With r²SCAN, averaged at 300 K, over all directions, we obtain for CdZn$_{3}$Se$_{4}$ in P$\bar{4}$3m an avg. m$_{h}$* of 0.75 m_0.

With r²SCAN, averaged at 300 K, over all directions, we obtain for α-Mg$_{3}$N$_{2}$ an avg. m$_{h}$* of 4.39 m_0.

Calculations on NaCu$_{2}$NbS$_{4}$ in Ama2 with r²SCAN, averaged at 300 K, over all directions yield an avg. m$_{h}$* of 1.96 m_0.

Calculations on Ca$_{2}$PbO$_{4}$ in Pbam with r²SCAN+rVV10, averaged at 300 K yield an avg. m$_{h}$* of 2.20 m_0.

Calculations on Ge(TeO$_{3}$)$_{2}$ in P2$_{1}$/c with r²SCAN, averaged at 300 K, over all directions yield an avg. m$_{h}$* of 2.99 m_0.

With r²SCAN, averaged at 300 K, over all directions, we obtain for Rb$_{2}$HgCl$_{2}$F$_{2}$ in I4/mmm an avg. m$_{h}$* of 2.91 m_0.

With r²SCAN+rVV10, averaged at 300 K, we obtain for CsCd(NO$_{3}$)Br$_{2}$ in P6$_{3}$/mmc an avg. m$_{h}$* of 4.58 m_0.

Calculations on In$_{2}$TeS$_{5}$ in P1 with r²SCAN+rVV10, without spin-orbit coupling, averaged at 300 K, over all directions yield an avg. m$_{h}$* of 2.95 m_0.

With r²SCAN+rVV10, averaged at 300 K, we obtain for Al$_{2}$Ge$_{2}$O$_{7}$ in C2/c an avg. m$_{h}$* of 6.00 m_0.

Calculations on kesterite Ag2ZnGeS4 in I-4 with a calculation of effective masses (r²SCAN on HSE06's structure, without spin-orbit coupling) yield an avg. m$_{h}$* of 1.22 m_0, a minimum eigenvalue of the hole effective-mass tensor of 1.07 m_0, a highest hole effective mass in any crystal direction of 1.31 m_0, a hole density-of-states effective mass of 1.90 m_0, a separation ΔE between the top valence band and the next lower band at the hole band edge of 0.21 eV and a minimum energy spacing between the highest and second-highest valence bands near the band edge of 0.14 eV.

With r²SCAN+rVV10, without spin-orbit coupling, averaged at 300 K, over all directions, we obtain for BaGaAlSe4 in P4/nbm an avg. m$_{h}$* of 1.05 m_0.

Calculations on NaLiNi$_{2}$I$_{2}$O$_{12}$ in P2 with r²SCAN+U+rVV10, without spin-orbit coupling, averaged at 300 K, over all directions yield an avg. m$_{h}$* of 4.13 m_0.

With r²SCAN+rVV10, averaged at 300 K, we obtain for ZnBeO$_{2}$ in Pna2$_{1}$ an avg. m$_{h}$* of 2.33 m_0.

Calculations on K3SbSe4 in R3c with r²SCAN, averaged at 300 K, over all directions yield an avg. m$_{h}$* of 1.75 m_0.

With r²SCAN+rVV10, averaged at 300 K, we obtain for wurtz-stannite Li$_{2}$CdSnS$_{4}$ an avg. m$_{h}$* of 1.69 m_0.

Calculations on In$_{2}$(CN$_{2}$)$_{3}$ in R$\bar{3}$c with r²SCAN, averaged at 300 K, over all directions yield an avg. m$_{h}$* of 2.85 m_0.